DFT (r2SCAN) gives Zr3Ca2O8 (space group No. 12) (T = 300 K) a frequency at 50% cumulative lattice thermal conductivity for 100 nm grains of 82 cm^-1 and a frequency at 90% cumulative lattice thermal conductivity for 100 nm grains of 248 cm^-1.
DFT (r2SCAN) gives calcite-type AlBO3 (space group No. 167) (T = 300 K) a frequency at 50% cumulative lattice thermal conductivity for 100 nm grains of 250 cm^-1 and a frequency at 90% cumulative lattice thermal conductivity for 100 nm grains of 401 cm^-1.
DFT (r2SCAN) predicts that γ-Li3PS4 (T = 300 K) has a frequency at 50% cumulative lattice thermal conductivity for 100 nm grains of 61 cm^-1 and a frequency at 90% cumulative lattice thermal conductivity for 100 nm grains of 143 cm^-1.
r²SCAN+rVV10 gives DyTlSe2 (space group No. 166) (T = 300 K) a frequency at 50% cumulative lattice thermal conductivity for 100 nm grains of 55 cm^-1 and a frequency at 90% cumulative lattice thermal conductivity for 100 nm grains of 148 cm^-1.
DFT (r2SCAN) predicts that sulvanite-type TaCu3Se4 (space group No. 215) (T = 600 K) has a frequency at 50% cumulative lattice thermal conductivity for 100 nm grains of 36 cm^-1 and a frequency at 90% cumulative lattice thermal conductivity for 100 nm grains of 67 cm^-1.
r²SCAN+U predicts that U3LiO8 (space group No. 38) (T = 600 K) has a frequency at 50% cumulative lattice thermal conductivity for 100 nm grains of 70 cm^-1 and a frequency at 90% cumulative lattice thermal conductivity for 100 nm grains of 257 cm^-1.
DFT (r2SCAN) predicts that La2CaS4 (space group No. 122) (T = 600 K) has a frequency at 50% cumulative lattice thermal conductivity for 100 nm grains of 47 cm^-1 and a frequency at 90% cumulative lattice thermal conductivity for 100 nm grains of 153 cm^-1.
DFT (r2SCAN) predicts that Zn3TeS2 (space group No. 9) (T = 300 K) has a frequency at 50% cumulative lattice thermal conductivity for 100 nm grains of 52 cm^-1 and a frequency at 90% cumulative lattice thermal conductivity for 100 nm grains of 122 cm^-1.
DFT (r2SCAN) predicts that ZnYAsO (space group No. 129) (T = 300 K) has a frequency at 50% cumulative lattice thermal conductivity for 100 nm grains of 88 cm^-1 and a frequency at 90% cumulative lattice thermal conductivity for 100 nm grains of 419 cm^-1.
r²SCAN+U predicts that MnSc2O4 (space group Fd-3m) (at 600 K) has a frequency at 50% cumulative lattice thermal conductivity for 100 nm grains of 95 cm^-1 and a frequency at 90% cumulative lattice thermal conductivity for 100 nm grains of 251 cm^-1.
DFT (r2SCAN) predicts that HfSrO3 (space group No. 148) (T = 600 K) has a frequency at 50% cumulative lattice thermal conductivity for 100 nm grains of 62 cm^-1 and a frequency at 90% cumulative lattice thermal conductivity for 100 nm grains of 162 cm^-1.
DFT (r2SCAN) predicts that AuInS (space group P21/c) (at 600 K) has a frequency at 50% cumulative lattice thermal conductivity for 100 nm grains of 39 cm^-1 and a frequency at 90% cumulative lattice thermal conductivity for 100 nm grains of 97 cm^-1.
r²SCAN+rVV10 predicts that AgInTeSe (space group Cc) (at 300 K) has a frequency at 50% cumulative lattice thermal conductivity for 100 nm grains of 31 cm^-1 and a frequency at 90% cumulative lattice thermal conductivity for 100 nm grains of 82 cm^-1.
r²SCAN+rVV10 predicts that MnSr2As2 (space group No. 72) (T = 300 K) has a frequency at 50% cumulative lattice thermal conductivity for 100 nm grains of 59 cm^-1 and a frequency at 90% cumulative lattice thermal conductivity for 100 nm grains of 128 cm^-1.
r²SCAN+U predicts that CoNiLa2O6 (space group No. 148) (T = 600 K) has a frequency at 50% cumulative lattice thermal conductivity for 100 nm grains of 95 cm^-1 and a frequency at 90% cumulative lattice thermal conductivity for 100 nm grains of 452 cm^-1.
DFT (r2SCAN) predicts that LiCaAs (space group Pnma) (at 600 K) has a frequency at 50% cumulative lattice thermal conductivity for 100 nm grains of 82 cm^-1 and a frequency at 90% cumulative lattice thermal conductivity for 100 nm grains of 138 cm^-1.
DFT (r2SCAN) gives FeCo5S8 (space group No. 216) (T = 300 K) a frequency at 50% cumulative lattice thermal conductivity for 100 nm grains of 97 cm^-1 and a frequency at 90% cumulative lattice thermal conductivity for 100 nm grains of 233 cm^-1.
DFT (r2SCAN) gives BiLaO4 (space group No. 15) (T = 600 K) a frequency at 50% cumulative lattice thermal conductivity for 100 nm grains of 65 cm^-1 and a frequency at 90% cumulative lattice thermal conductivity for 100 nm grains of 322 cm^-1.
DFT (r2SCAN) predicts that AlV2Nb (space group No. 225) (T = 600 K) has a frequency at 50% cumulative lattice thermal conductivity for 100 nm grains of 165 cm^-1 and a frequency at 90% cumulative lattice thermal conductivity for 100 nm grains of 241 cm^-1.
DFT (r2SCAN) gives Bi2Ni2HfMg (space group No. 122) (T = 600 K) a frequency at 50% cumulative lattice thermal conductivity for 100 nm grains of 55 cm^-1 and a frequency at 90% cumulative lattice thermal conductivity for 100 nm grains of 103 cm^-1.
r²SCAN+rVV10 predicts that Cr4SrSe8 (space group No. 166) (T = 300 K) has a frequency at 50% cumulative lattice thermal conductivity for 100 nm grains of 45 cm^-1 and a frequency at 90% cumulative lattice thermal conductivity for 100 nm grains of 104 cm^-1.
r²SCAN+U gives CrCoF6 (space group No. 2) (T = 600 K) a frequency at 50% cumulative lattice thermal conductivity for 100 nm grains of 97 cm^-1 and a frequency at 90% cumulative lattice thermal conductivity for 100 nm grains of 328 cm^-1.
DFT (r2SCAN) gives Al2InN3 (space group No. 36) (T = 300 K) a frequency at 50% cumulative lattice thermal conductivity for 100 nm grains of 133 cm^-1 and a frequency at 90% cumulative lattice thermal conductivity for 100 nm grains of 369 cm^-1.
r²SCAN+U predicts that SmMnSe2O6Cl (space group No. 2) (T = 300 K) has a frequency at 50% cumulative lattice thermal conductivity for 100 nm grains of 45 cm^-1 and a frequency at 90% cumulative lattice thermal conductivity for 100 nm grains of 143 cm^-1.
DFT (r2SCAN) predicts that Sc3BO6 (space group No. 36) (T = 300 K) has a frequency at 50% cumulative lattice thermal conductivity for 100 nm grains of 105 cm^-1 and a frequency at 90% cumulative lattice thermal conductivity for 100 nm grains of 354 cm^-1.
DFT (r2SCAN) gives Mg3B7O13F boracite (T = 300 K) a frequency at 50% cumulative lattice thermal conductivity for 100 nm grains of 122 cm^-1 and a frequency at 90% cumulative lattice thermal conductivity for 100 nm grains of 272 cm^-1.
DFT (r2SCAN) gives pekovite (SrSi2B2O8) (T = 300 K) a frequency at 50% cumulative lattice thermal conductivity for 100 nm grains of 87 cm^-1 and a frequency at 90% cumulative lattice thermal conductivity for 100 nm grains of 384 cm^-1.
DFT (r2SCAN) predicts that VTiMnSe4 (space group No. 8) (T = 600 K) has a frequency at 50% cumulative lattice thermal conductivity for 100 nm grains of 59 cm^-1 and a frequency at 90% cumulative lattice thermal conductivity for 100 nm grains of 134 cm^-1.
r²SCAN+U gives NiGa2CrO6 (space group C2/c) (at 600 K) a frequency at 50% cumulative lattice thermal conductivity for 100 nm grains of 88 cm^-1 and a frequency at 90% cumulative lattice thermal conductivity for 100 nm grains of 224 cm^-1.
DFT (r2SCAN) predicts that Na3AlH6 (space group P21/c) (at 300 K) has a frequency at 50% cumulative lattice thermal conductivity for 100 nm grains of 70 cm^-1 and a frequency at 90% cumulative lattice thermal conductivity for 100 nm grains of 187 cm^-1.
DFT (r2SCAN) gives zinc-blende MnSe (T = 300 K) a frequency at 50% cumulative lattice thermal conductivity for 100 nm grains of 50 cm^-1 and a frequency at 90% cumulative lattice thermal conductivity for 100 nm grains of 112 cm^-1.
r²SCAN+U predicts that TiMnO4 (space group No. 14) (T = 600 K) has a frequency at 50% cumulative lattice thermal conductivity for 100 nm grains of 146 cm^-1 and a frequency at 90% cumulative lattice thermal conductivity for 100 nm grains of 330 cm^-1.